Within r²SCAN ΔSCF on HSE06 geometries, a Ga atom (bonded to 4 O at 1.81 to 1.91 Å; 3.0 Å from the defect's centre; 2.1 Å into the amorphous In3GaZn2O8 from the interface) at an O vacancy (charge +2; 0.6 Å into the amorphous In3GaZn2O8 from the interface) in a stack of a-Al2O3 on a-In3GaZn2O8 (remark: atoms' shifts narrowly missed their lab check; one small model of the interface; includes a wider rearrangement of the stack; atoms move off their sites) is found to have a ΔE_B(Ga 2p) relative to the same atom in the defect-free system of 0.10 eV.
Within r²SCAN ΔSCF, a Ga atom (neighbours O at 1.84, 1.84 and 1.87 Å; H at 1.60 Å; nearest metal Zn at 2.97 Å; 1.6 Å from the defect) at an O vacancy holding one H (charge +1; as H on metal; the missing O was bonded to 3 Ga; nearest metals Ga at 1.9 Å, Ga at 2.0 Å, Ga at 2.3 Å, Ga at 3.4 Å and Ga at 3.4 Å) in amorphous Ga-Zn mixed oxide with a molar Ga-to-Zn ratio of 5:1 (remark: not checked against measurements; a learned potential made the glass; without the cell's charged background, about 0.2 eV higher per unit of positive charge) is found to have a ΔE_B(Ga 2p) with respect to the pristine-film Ga average of 0.25 eV.
Within HSE06 ΔSCF, a Ga atom (bonded to 3 N at 1.92 to 2.01 Å and 1 O at 2.06 Å; 1.6 Å from the defect's centre; 0.7 Å into the Al0.25Ga0.75N from the interface at the metal face (0001) of Al0.25Ga0.75N) at a Ga dangling bond (backed by three N) with added F (charge 0; at the interface at the metal face (0001) of Al0.25Ga0.75N) in a stack of SiO2 on the polar faces of Al0.25Ga0.75N (remark: atoms' shifts narrowly missed their lab check; one small model of the interface; the passivant doesn't stay bonded at the defect; the defect has rebonded away from its first site) is found to have a ΔE_B(Ga 2p) relative to the same atom in the defect-free system of 1.05 eV.
A Ga atom (with a share of the trapped electrons; neighbours O at 1.91, 1.92 and 1.96 Å; nearest metal Zn at 2.49 Å; 1.54 Å from the defect) at an O vacancy with one H 2.9 Å away (charge -1; as H on metal; the missing O was bonded to 1 Ga and 2 Zn; the metals nearest to the vacant site are Ga at 1.5 Å, Zn at 1.7 Å, Zn at 1.8 Å, Zn at 2.7 Å and Ga at 3.3 Å) in amorphous multicomponent oxide with In, Ga and Zn cations in a mole ratio of 1:3:6 was studied in r²SCAN ΔSCF (remark: not checked against measurements; a learned potential made the glass; metals trap two of the electrons, and in HSE06 such forms are almost never as stable as charge +1; without the cell's charged background, about 0.2 eV higher per unit of positive charge), where its ΔE_B(Ga 2p) with respect to the pristine-film Ga average equals -0.48 eV.
A Ga atom (with a share of the trapped electrons; neighbours O at 1.89, 1.89 and 1.99 Å; nearest metal Zn at 2.50 Å; 1.43 Å from the defect) at an O vacancy with one H 2.4 Å away (charge -1; as H on metal; the missing O was bonded to 2 Ga and 1 Zn; the metals nearest to the vacant site are Zn at 1.4 Å, Ga at 1.4 Å, Ga at 2.0 Å, Zn at 3.4 Å and Zn at 3.7 Å) in amorphous InGaZnO4 quenched at 3 K/ps was studied in r²SCAN ΔSCF (remark: not checked against measurements; a learned potential made the glass; it may ionize in a larger cell; metals trap two of the electrons, and in HSE06 such forms are almost never as stable as charge +1; without the cell's charged background, about 0.2 eV higher per unit of positive charge), where its ΔE_B(Ga 2p) with respect to the pristine-film Ga average equals -0.83 eV.
A Ga atom (neighbours O at 1.75, 1.79 and 1.83 Å; nearest metal Zn at 2.59 Å; 2.38 Å from the defect) at an O vacancy (charge +2; the missing O was bonded to 2 In and 1 Ga; nearest metals Ga at 2.4 Å, In at 2.4 Å, In at 2.4 Å, Zn at 3.0 Å and In at 3.6 Å) in amorphous multicomponent oxide with In, Ga and Zn cations in a mole ratio of 1:2:1 was studied in HSE06 ΔSCF on r²SCAN geometries (remark: not checked against measurements; a learned potential made the glass; without the cell's charged background, about 0.2 eV higher per unit of positive charge), where its ΔE_B(Ga 2p) with respect to the pristine-film Ga average equals 1.26 eV.
A Ga atom (neighbours O at 1.88, 1.88, 2.04 and 2.05 Å; H at 1.55 Å; nearest metal Ga at 2.89 Å; 1.55 Å from the defect) at an O vacancy holding one H (charge -1; as H on metal; the missing O was bonded to 3 Ga; nearest metals Ga at 1.5 Å, Ga at 1.8 Å, Ga at 2.2 Å, Ga at 3.3 Å and Ga at 3.4 Å) in amorphous form of Ga2O3 was studied in LAK ΔSCF on r²SCAN geometries (remark: not checked against measurements; a learned potential made the glass; metals trap two of the electrons; without the cell's charged background, about 0.2 eV higher per unit of positive charge), where its ΔE_B(Ga 2p) with respect to the pristine-film Ga average equals -0.50 eV.
A Ga atom (neighbours O at 1.89, 1.90, 2.08 and 2.12 Å; H at 1.63 Å; nearest metal Ga at 2.96 Å; 1.63 Å from the defect) at an O vacancy holding one H (charge -1; as H on metal; the missing O was bonded to 2 Ga and 1 Zn; nearest metals Ga at 1.6 Å, Zn at 1.8 Å, Ga at 3.1 Å, Zn at 3.4 Å and Ga at 3.5 Å) in amorphous Ga-Zn oxide (Ga:Zn = 2:1) was studied in HSE06 ΔSCF on r²SCAN geometries (remark: not checked against measurements; a learned potential made the glass; metals trap two of the electrons; without the cell's charged background, about 0.2 eV higher per unit of positive charge), where its ΔE_B(Ga 2p) with respect to the pristine-film Ga average equals 0.21 eV.
A Ga atom (bonded to 4 O at 1.79 to 1.94 Å; 2.4 Å from the defect's centre; 1.1 Å into the amorphous In3GaZn2O8 from the interface) at an O vacancy (charge +2; 0.5 Å into the amorphous In3GaZn2O8 from the interface) in a stack of a-HfO2 on a-In3GaZn2O8 was studied in PBEsol ΔSCF on HSE06 geometries (remark: atoms' shifts narrowly missed their lab check; one small model of the interface; includes a wider rearrangement of the stack), where its ΔE_B(Ga 2p) relative to the same atom in the defect-free system equals 0.44 eV, its initial-state component of the Ga 2p CLS vs. the same atom in the defect-free cell equals 0.51 eV and its final-state term of ΔE_B(Ga 2p) relative to the same atom in the defect-free model equals -0.07 eV.
A Ga atom (neighbours O at 1.83, 1.85, 1.89 and 1.91 Å; nearest metal Ga at 3.04 Å; 3.76 Å from the defect) at an O vacancy (charge +2; the missing O was bonded to 1 In and 2 Ga; nearest metals In at 2.1 Å, Ga at 2.2 Å, Ga at 2.4 Å, Ga at 3.0 Å and Ga at 3.7 Å) in amorphous In-Ga mixed oxide with a molar In-to-Ga ratio of 1:2 was studied in HSE06 ΔSCF on r²SCAN geometries (remark: not checked against measurements; a learned potential made the glass; includes a lasting rearrangement of the glass; without the cell's charged background, about 0.2 eV higher per unit of positive charge), where its ΔE_B(Ga 2p) with respect to the pristine-film Ga average equals 0.52 eV.
Within PBEsol ΔSCF on r²SCAN geometries, the Ga_{In}–Zr_{In} complex in bixbyite In2O3 (charge +1, on the In site with 6 O at 2.18 Å and the In site with 6 O at 2.13 to 2.23 Å, atom: Ga with 6 O at 2.02 to 2.11 Å, part of the defect) (remark: such values missed their lab check, which had only other elements) is found to have a Ga 2p core-level shift with respect to Ga_In in the 0 charge state of 0.32 eV.
A Ga atom (neighbours O at 1.81, 1.83, 1.87 and 1.99 Å; nearest metal In at 3.04 Å) in amorphous multicomponent oxide with In, Ga and Zn cations in a mole ratio of 3:2:1 (defect-free, quenched sample 3) was studied in r²SCAN ΔSCF (remark: not checked against measurements; a learned potential made the glass), where its ΔE_B(Ga 2p) with respect to the pristine-film Ga average equals 0.30 eV.
The Ca_{Ga}–S_{N} complex in wurtzite GaN (P6_3mc) (charge 0, atom: Ga with 3 N at 1.91 to 1.93 Å and 1 S at 2.23 Å, 2.2 Å from the defect) was studied in r²SCAN ΔSCF (remark: such values missed their lab check, which had only other elements), where its ΔBE(Ga 2p) vs. defect-free bulk equals 0.37 eV, its initial-state contribution to the Ga 2p core-level shift relative to the perfect crystal equals 0.48 eV and its final-state relaxation contribution to the Ga 2p BE shift from the perfect-lattice value equals -0.11 eV.
Within HSE06 ΔSCF on r²SCAN geometries, a Ga atom (neighbours O at 1.91, 1.94, 1.95 and 2.01 Å; H at 1.65 Å; nearest metal In at 2.87 Å; 1.65 Å from the defect) at an O vacancy with one H 2.0 Å away (charge -1; as H on metal; the missing O was bonded to 1 In and 2 Ga; the metals nearest to the vacant site are In at 1.5 Å, Ga at 2.0 Å, Ga at 2.6 Å, Zn at 3.3 Å and Ga at 3.4 Å) in amorphous multicomponent oxide with In, Ga and Zn cations in a mole ratio of 2:3:1 (remark: not checked against measurements; a learned potential made the glass; it may ionize in a larger cell; metals trap two of the electrons, and in HSE06 such forms are almost never as stable as charge +1; without the cell's charged background, about 0.2 eV higher per unit of positive charge) is found to have a ΔE_B(Ga 2p) with respect to the pristine-film Ga average of -0.68 eV.
Within LAK ΔSCF on r²SCAN geometries, a Ga atom (with a share of the trapped electrons; neighbours O at 1.86, 1.89 and 1.94 Å; nearest metal Ga at 2.48 Å; 1.39 Å from the defect) at an O vacancy with one H 2.1 Å away (charge -1; as H on metal; the missing O was bonded to 2 Ga and 1 Zn; the metals nearest to the vacant site are Ga at 1.4 Å, Ga at 1.4 Å, Zn at 2.1 Å, In at 3.1 Å and Zn at 3.1 Å) in amorphous In-Ga-Zn oxide (In:Ga:Zn = 1:1:2) (remark: not checked against measurements; a learned potential made the glass; metals trap two of the electrons, and in HSE06 such forms are almost never as stable as charge +1; without the cell's charged background, about 0.2 eV higher per unit of positive charge) is found to have a ΔE_B(Ga 2p) with respect to the pristine-film Ga average of -0.65 eV.
Within LAK ΔSCF on r²SCAN geometries, a Ga atom (neighbours O at 1.81, 1.84 and 1.91 Å; H at 1.56 Å; nearest metal In at 3.19 Å; 1.56 Å from the defect) at an O vacancy holding two H (charge 0; as two H on metals; the missing O was bonded to 3 Ga; nearest metals Ga at 2.1 Å, Ga at 2.3 Å, Ga at 2.9 Å, Zn at 3.0 Å and Ga at 3.2 Å) in amorphous multicomponent oxide with In, Ga and Zn cations in a mole ratio of 1:4:1 (remark: not checked against measurements; a learned potential made the glass; includes a lasting rearrangement of the glass) is found to have a ΔE_B(Ga 2p) with respect to the pristine-film Ga average of 0.00 eV.
Within r²SCAN ΔSCF, the O_{P}–H_{i} complex in zincblende GaP (charge 0, atom: Ga with 1 O at 1.99 Å and 3 P at 2.34 to 2.40 Å, 2.0 Å from the defect) (remark: such values missed their lab check, which had only other elements; one k-point can split like atoms by about 0.3 eV) is found to have a ΔBE(Ga 2p) vs. defect-free bulk of 0.38 eV, an initial-state contribution to the Ga 2p core-level shift relative to the perfect crystal of 0.17 eV and a final-state relaxation contribution to the Ga 2p BE shift from the perfect-lattice value of 0.21 eV.
A Ga atom (bonded to 3 N at 1.95 to 2.00 Å; 1.9 Å from the defect's centre; 6.3 Å into the GaN from the interface at the Ga face (0001) of GaN) at an N vacancy (charge 0; spin moment 1 μB; 6.2 Å into the GaN from the interface at the N face (000-1) of GaN) in a stack of coherently strained Al0.25Ga0.75N on GaN(0001) was studied in HSE06 ΔSCF (remark: atoms' shifts narrowly missed their lab check; one small model of the interface; the alloy is an ordered stand-in; the mean of any spin-split line; includes a move of the unpaired electrons, which photoemission may not show), where its Ga 2p BE shift (reference: mean line position inside defect-free GaN) equals -0.24 eV.
A Ga atom (neighbours O at 1.86, 1.88, 1.90, 1.98 and 2.33 Å; nearest metal Zn at 2.85 Å) in amorphous In-Ga-Zn oxide (In:Ga:Zn = 2:1:2) (defect-free, quenched sample 5) was studied in r²SCAN ΔSCF (remark: not checked against measurements; a learned potential made the glass), where its ΔE_B(Ga 2p) with respect to the pristine-film Ga average equals -0.14 eV.